With r2SCAN+rVV10, we obtain for interstitial Ag in defect chalcopyrite CdGa2Se4 (I-4) an E<sub>bind</sub> (single Ag interstitial) of -1.47 eV, a change in cell volume induced by one extra silver atom of 31.5 Å³ and a Δμ<sub>tot</sub> of the cell upon incorporation of a single Ag atom of 0.00 Bohr magnetons.